When gaseous CF3C≡CF (name: tetrafluoropropyne) is calculated with binary-encounter-Bethe (BEB) theory on G0W0 levels//ωB97X-D3(BJ) (remark: not checked against measurements), the total electron-impact ionization cross section at 15 eV is 0.392 Å², the total electron-impact ionization cross section at 20 eV is 1.53 Å², the total electron-impact ionization cross section at 30 eV is 4.28 Å², the total electron-impact ionization cross section at 50 eV is 7.40 Å², the total electron-impact ionization cross section at 70 eV is 8.70 Å² and the total electron-impact ionization cross section at 100 eV is 9.25 Å².